DFT-r2SCAN run on KSeO4 (space group P-1, #2) finished: Voigt–Reuss–Hill shear modulus = 10.02 GPa, isotropic Young's modulus in the Voigt–Reuss–Hill (VRH) scheme = 25.51 GPa, νH = 0.272, aggregate compressional wave velocity VP = 3.290 km/s, transverse wave speed cT in a polycrystalline solid = 1.840 km/s, Debye temperature derived from elastic moduli = 237.1 K
WC run on Mg8LaSb6(11-20) slab (space group R-3, #148), t_film = 8.1 Å finished: work function Φ = 3.78 eV
DFT-r2SCAN run on Li3LaAt6 (space group C2, #5) finished: unit-cell parameter a = 7.799 angstrom, lattice constant b = 13.62 angstrom, cell parameter along the c axis = 7.793 angstrom
DFT-r2SCAN run on Sc5RuNi2 (space group I4/mcm, #140), neutral N interstitial (N_i), 32-atom host supercell finished: DOS within ~0.4 eV of EF = 0.788 states/eV per atom
rVV10 run on HfTe (space group P4/nmm, #129), Bi substituting for Hf (BiHf), 1 in every 16 substituted finished: DOS within ~0.4 eV of EF = 0.594 states/eV per atom
DFT-r2SCAN run on Ti2ZnN MAX phase, C substituting for N (CN), 1 in every 8 substituted finished: unit-cell parameter a = 3.009 angstrom, cell parameter along the c axis = 13.36 angstrom, ⟨d⟩ from the doped site to its 6 NNs = 2.083 angstrom, change in average atomic volume = 0.634 %
DFT-HSE06 run on US2O9 (space group P-1, #2), N substituting for O (NO) (site 1 of 9), 1 in every 18 substituted (remark: doubtful) finished: computed largest gap near EF = 2.641 eV
WC run on Sr2Pt4Zn3Al (space group P-4m2), neutral Zn-on-Pt antisite (site 1 of 3), 40-atom cell finished: DOS within ~0.4 eV of EF = 0.385 states/eV per atom
DD-PBE0 run on tristrontium silicate (Sr3SiO5) (space group P4/ncc, #130), Se substituting for O (SeO) (5-fold site), 1 in every 20 substituted finished: computed largest gap near EF = 6.053 eV, computed energy separation between the highest filled and lowest empty states = 6.053 eV
DFT-HSE06 run on PbCuF4(010) slab (space group C2/m, #12), t_film = 8.6 Å finished: CBM depth below vacuum = 5.40 eV
DFT-PBEsol run on Sn2Ge3SeTe4 (space group Imm2), (100) surface, 8.4 Å film finished: IP = 4.40 eV
DFT-PBEsol run on HfRhAl (space group Pnma, #62), Sn substituting for Al (SnAl), 1 in every 8 substituted finished: DOS within ~0.4 eV of EF = 0.526 states/eV per atom